Computed values

gaseous Sc(SH), name: (sulfanyl)scandium by ωB97M-V//ωB97X-D3(BJ) (remark: not checked against measurements) => vertical detachment energy of the anion 1.19 eV
amorphous Al2O3 with 7.2 OH per nm², reaction O-[C4H12NSi]* + MoO2Cl2 → O-MoOCl2(O[C4H12NSi])* at a full inhibitor layer of bis(dimethylamino)dimethylsilane (bound by SiMe2(NMe2)2 + H* → SiC4H12N* + C2H7N; 1.8 per nm²), less one molecule per cell,, 1.11 nm² cell by r²SCAN+rVV10 (remark: not checked against measurements; one patch of a glass that a learned potential made; other bonds change too; the slab has a lower form) => reaction energy from the separated reactants to the adsorbed products -1.08 eV
a (001) superlattice of rock-salt MgO and BeO, 1 and 1 cation planes in turn, stress-free, space group P21, pseudocubic axes a ≤ b by r²SCAN+rVV10 (remark: this method missed its lab check; the rock-salt cell is probably only metastable) => frequency of the soft mode polarized along a 236 1/cm, frequency of the b-polarised soft phonon 329 1/cm, soft-mode wavenumber along c 414 1/cm, fractional soft-mode contribution to ε_ion along a 0.13, fraction of the b-axis ionic permittivity due to the soft mode 0.14, fractional soft-mode contribution to ε_ion along c 0.53
ordered Hf0.5Zr0.5O2 (space group Pc, #7), H_i–F_O complex, polar orthorhombic phase, Hf and Zr in alternate (001) planes, charge -1, spin 1/2, on the O site with 1 Hf and 2 Zr at a mean 2.11 Å, about C1 symmetry, nucleus: O with 2 Hf at 2.04 to 2.08 Å, 1 Zr at 2.17 Å and 1 H at 2.32 Å, 3.38 Å from the atom with the most spin by PBEsol on HSE06 geometries (remark: this charge is never the stable one) => Fermi contact hyperfine coupling a_iso of ¹⁷O -12.0 MHz, ¹⁷O dipolar hyperfine coupling T (A∥ = a_iso + 2T) -4.17 MHz, ¹⁷O nuclear quadrupole coupling e²Qq/h 1.68 MHz, local spin population from Voronoi analysis 0.048 electrons
a-InGaZnO4 (low density, 4.75 g/cc), O atom (neighbours Ga at 1.84 Å (which has 4 O), In at 2.10 Å (4 O), In at 2.15 Å (6 O); 2.65 Å from the defect) at an O vacancy (charge 0; the missing O was bonded to 1 In, 1 Ga and 2 Zn; nearest metals Zn at 2.1 Å, Ga at 2.2 Å, In at 2.3 Å, Zn at 2.4 Å and Zn at 3.0 Å), 1 eV broadening, energy scale calibrated to ZnO's measured peak by r²SCAN with a full core hole (remark: such values missed their lab check; a learned potential made the glass) => E_onset (O K-edge, σ = 0.25 Mb) 531.98 eV, intensity-weighted mean energy of the O K-edge absorption (528–548 eV) 538.48 eV, position of the 1st of 3 absorption peaks at the O K edge 533.1 eV, photon energy of O K-edge absorption peak 2 of 3 536.4 eV, position of the 3rd of 3 oxygen K-edge X-ray absorption peaks 541.0 eV
clean rutile TiO2(110) surface, C atom (in C2H6N; bonded to 3 H and N; one of 2 alike) of the adsorbed product of the step SiMe3(NMe2) → SiMe3* + NMe2*, coverage 0.87 per nm² by HSE06 ΔSCF on r²SCAN+rVV10 geometries (remark: its lab check passed, but had no case like this; the product may have lower forms) => C 1s binding energy (referenced to the vacuum level of the adsorbate-free surface, calibrated to one measured line) 291.11 eV
amorphous In-Ga-Zn-O (In:Ga:Zn = 5:1:3), hydroxyl's O at an O vacancy holding two H (charge +2) by LAK ΔSCF on r²SCAN geometries (remark: a learned potential made the glass; some sites include a lasting rearrangement of the glass) => 1σ width of the O 1s core-level shift (CLS) distribution for 4 sites 0.32 eV
the intermediate in the aqueous cleavage of the Si-O bond of Si(OSiH3)3-OH (a cluster model of SiO2) by water (helped by H3PO4), 3 further explicit waters, etchant at 1 mol/L, associative path; at this point: adduct by ωB97M-V/SMD//B3LYP-D4 => Wiberg bond index of the Si–O bond to the leaving group 0.36, central Si atomic charge (IAO) 1.87 e, leaving O atom charge (IAO) -0.70 e
4H-SiC, point defect F_C, on the 2b site with 4 Si neighbours at a mean 1.88 Å by DD-RSH-CAM (remark: a charge may not be stable) => zero-phonon line for electron capture in charge state +2 2.07 eV, Franck–Condon shift for electron capture at charge +2 0.66 eV, average phonon energy ⟨ħω⟩ for electron trapping at a defect of charge +2 41 meV, Huang–Rhys factor S (lower bound, electron capture, q = +2) 16.3, classical electron capture barrier ΔE_b (initial charge +2) 0.74 eV, PL peak position for radiative electron capture by the +2 charge state 1.40 eV
gas-phase reaction AlF2I⁻ → AlF2 + I⁻ by ωB97M-V//ωB97X-D3(BJ) (remark: not checked against measurements) => E_diss at 0 K 1.72 eV
cubic Sc2O3 (space group Ia-3, #206), point defect Al_Sc, in its lowest form at each charge by DD-r²SCAN (remark: the supercell may bias an open shell's anisotropy; not checked against measurements) => lowest of the three principal elastic dipole components, charge -1, Fermi level pinned to the VBM (positive = lattice dilation) -8.2 eV, P_2 (principal elastic dipole components ordered P_1 ≤ P_2 ≤ P_3, positive = expansive), q = -1, E_F = E_VBM -6.7 eV, maximum eigenvalue of the elastic dipole tensor P_ij for q = -1 and E_F = E_VBM (positive = expansive) -5.0 eV
Re on W's site in free-standing monolayer WSe2 (2H) under 2% biaxial compression by HSE06 hybrid DFT (remark: such values missed their lab check) => trap level E_t − E_v (0/1+) 1.29 eV, donor ionization energy (0/1+) 0.86 eV, CTL (+1/0) w.r.t. vacuum -4.11 eV, acceptor ionization energy (1-/0) 2.00 eV, trap depth E_c − E_t (1-/0) 0.15 eV, CTL (0/-1) w.r.t. vacuum -3.40 eV
MoC (space group P-6m2), Cu migration by the vacancy mechanism, on C's site, paired with a vacancy of C, rich limits set by the pure elements or spontaneous vacancies, ignoring other compounds by optB86b-vdW on r²SCAN geometries (remark: the same calculation in r2SCAN missed its lab check; diffusion in real samples may be far faster) => Q with thermal equilibrium vacancies (Mo-rich limit) 3.23 eV, Q with thermal equilibrium vacancies (C-rich limit) 3.68 eV
amorphous SiBCN (hydrogen content 8 at.%, cell composition Si28B24N54C8H10), reaction Si-C + HF → Si-F + H-C of one molecule with one Si-C bond, at one 1.82 Å bond picked for a low transition state, with the attacked Si bonded to 3 N and 1 C, and the leaving C to 1 B and 2 Si at angles of 106° and 133° to the bond by transition-state theory on r²SCAN+rVV10 (remark: not checked against measurements; the glass is a bond-switching model; other bonds change too; this glass's gap and easiest reactions may be those of defects; may be several orders of magnitude too high; the attacked bond doesn't fully break; counted from a lower form of the glass; no tunnelling or back reaction) => log₁₀ k_eff (effective rate per bond in s⁻¹, equilibrium with 1 bar gas, 25 °C) 9.9
Cl-covered Si(001)-2×1, with one P atom just under the site, reaction H2(g) + Cl* → H* + HCl(g) (exchange with a surface group; the two bonds swap partners) at a surface Si atom, 2.36 nm² cell by transition-state theory on r²SCAN+rVV10 (remark: not checked against measurements) => lg(r/s⁻¹) per free surface site, gas → TS, 1 Torr, 400 °C -10.6, lg(r/s⁻¹) per free surface site, gas → TS, 1 Torr, 600 °C -7.2, lg(r/s⁻¹) per free surface site, gas → TS, 1 Torr, 800 °C -5.0, lg(r/s⁻¹) per free surface site, gas → TS, 1 Torr, 1000 °C -3.5
amorphous In-Ga-Zn oxide (In:Ga:Zn = 2:1:1), O atom (bonded to 1 In, 1 Ga and 1 Zn; 3.80 Å from the defect) at interstitial H (charge -1; as H on metal; nearest metals Ga at 1.7 Å, Ga at 1.7 Å, Ga at 2.8 Å, Ga at 3.1 Å and Zn at 3.3 Å) by r2SCAN meta-GGA (remark: such values missed their lab check; a learned potential made the glass; usually not the lowest form at this charge) => ¹⁷O quadrupolar coupling constant C_Q 5.31 MHz, η_Q 0.52
Al1 N1, point defect N_Al, net spin 1 μB at charge -3 and 0 μB at charge -4, in a metastable form at charge -3 by DD-r²SCAN (remark: an unsure charge correction) => mass-weighted structural difference ΔQ = (Σ m_i ΔR_i²)^½ between charge states -3 and -4 4.96 amu^½ Å, largest shift in atomic position between the relaxed -3 and -4 charge states 0.84 Å
isolated neutral Nb–Ta diatomic system, lowest electronic state found, head-on collision, by centre-of-mass energy by scalar-relativistic MP2 (remark: not checked against measurements; lacks spin-orbit coupling, which matters here) => turning-point distance for a collision energy of 100 eV 1.139 Å
dehydrated amorphous SiO2 with strained, exposed Si sites and 1.4 free OH/nm², surface O atom (bonded to Si, and to Mo of the adsorbate; 0.2 Å below the adsorbate-free surface's top heavy atom) beside reacted MoOCl4 (inserted into a surface Si-O bond), coverage 0.69 per nm² by PBEsol ΔSCF on r²SCAN+rVV10 geometries (remark: its lab check passed, but had no case like this; one small patch, and a learned potential made the glass; the surface is metastable, as it has a lower form; other products may be lower) => O 1s binding energy (referenced to the vacuum level of the adsorbate-free surface, calibrated to one measured line) 537.51 eV, binding energy offset of the oxygen 1s photoemission peak from the substrate's own peak -0.66 eV
K adatom on free-standing 1L 1H-WS2 with one V_W point defect, where it lands, in a periodic sheet of 80 atoms by HSE06+rVV10 on r²SCAN+rVV10 geometries => top filled electronic level, measured from the vacuum level on the side where the atom sits -4.71 eV, lowest unoccupied eigenvalue aligned to the electrostatic vacuum potential on the atom's side -4.06 eV
surface decomposition of Ti(CH3)Cl2* to Ti(CH3)Cl* + Cl* on the Al termination of Al3Ti(110) by RPBE//rev-vdW-DF2 (remark: no saddle was found on the path) => peak energy of the proposed reaction pathway with respect to the adsorbed reactant 0.33 eV
In-Ga-O in the amorphous phase (In:Ga at. ratio 1:2), O atom (bonded to 2 In and 2 Ga; 2.78 Å from the defect) at an O vacancy (charge +2; the missing O was bonded to 2 In and 2 Ga; nearest metals In at 2.1 Å, Ga at 2.4 Å, Ga at 2.5 Å, In at 2.5 Å and Ga at 3.6 Å) by r2SCAN meta-GGA (remark: such values missed their lab check; a learned potential made the glass) => ¹⁷O quadrupolar coupling constant C_Q 3.96 MHz, η_Q 0.39
H3O⁺-mediated Si–N hydrolysis in the SiN_x cluster model Si(OH)2F-NHSiH3 in aqueous acid, 3 further explicit waters, etchant at 1 mol/L, associative path by PBE0-D3(BJ)/SMD//B3LYP-D4 (remark: this method missed its lab check; the change with temperature is unreliable; ωB97M-V's Si-N barriers are far below those from measured etch rates) => log10 k (Eyring, per bond, k in s⁻¹, 80 °C, 1 M etchant) 3.7, log10 k (Eyring, per bond, k in s⁻¹, 160 °C, 1 M etchant) 3.5
surface reaction CH2C(C)CCHCHC(C)CCHO_ads → CCHCHC(C)CCHO_ads + CH2CC_ads over Ru(0001) by rev-vdW-DF2 => length of the breaking C-C bond at the TS 1.93 Å, imaginary frequency of the transition state (magnitude, rigid slab) 330 1/cm, total net Bader charge of the adsorbed species in the TS geometry -1.99 e, change in forward activation energy on including zero-point energy -0.09 eV
hydrogenated amorphous silicon carbide (a-SiC:H, 42 at.% H, Si40C44H60 cell), one CH4 molecule, at one cell's lowest site, centred 2.2 Å from the nearest atom of the undisturbed glass, closest contact H to H 1.89 Å, at rest by r²SCAN+rVV10 (remark: the glass is a bond-switching model) => net Bader charge on the molecule 0.00 e, maximum intramolecular bond length d_max 1.092 Å, maximum atomic displacement of the glass 0.27 Å, E_strain (glass) 0.07 eV
gaseous SiClI⁻, doublet, anion of: chloroiodosilylene by ωB97X-D3(BJ) => ZPE 0.050 eV
Al(C2H5)3 adsorbed on Al-terminated RuAl(100) precovered with 4.7 C2H5 per nm², 1.07 nm² cell by rev-vdW-DF2 => longest Al–C bond in the adsorbed species 1.99 Å, C–C bond length in the adsorbate 1.54 Å
OSG (SiCOH) with a Si-CH2-Si to Si-O-Si ratio of 1:3 (Si32C16O48H32 cell), reaction Si-C + H2 → Si-H + H-C of one molecule with one Si-C bond, at one 1.87 Å bond picked for a low product, with the attacked Si bonded to 2 O and 2 C, and the leaving C to 2 H and 2 Si at angles of 107°, 111° and 116° to the bond, in the product by r²SCAN+rVV10 (remark: the glass is a bond-switching model) => distance between the attacked Si and the leaving C 3.55 Å, distance between the attacked Si and the attacking H of the molecule 1.47 Å, H(attacking)–H(transferred) distance 2.29 Å, C(leaving)–H(transferred) distance 1.09 Å
the aqueous cleavage of the Si-Si bond of Si(OH)3-SiH2OH (a cluster model of silicon) by water, 3 further explicit waters, in pure water, associative path by LC-ωPBE-D3(BJ)/SMD//B3LYP-D4 (remark: this method missed its lab check) => Gibbs free energy of the product complex relative to the separated reactants at 25 °C -103.2 kJ/mol
gas-phase reaction Y(iBu)Cl2 → YCl2 + iBu by a collision-limit estimate on ωB97M-V//PBE0-D3(BJ) (remark: not checked against measurements) => upper limit of log10 k∞ (k∞ in s⁻¹) at 200 °C -12.4, upper limit of log10 k∞ (k∞ in s⁻¹) at 300 °C -6.8, upper limit of log10 k∞ (k∞ in s⁻¹) at 400 °C -2.8
CH3NHCH adsorbed on the Ir(111) surface by r²SCAN+rVV10//rev-vdW-DF2 (remark: the same calculation in rev-vdW-DF2 missed its lab check) => formation energy E_f with respect to gaseous CH4, NH3 and H2 0.95 eV
cleavage of the POI–O bond in gas-phase PO2I by r²SCAN-D4//ωB97X-D3(BJ) (remark: not checked against measurements) => BDE(0 K) 5.14 eV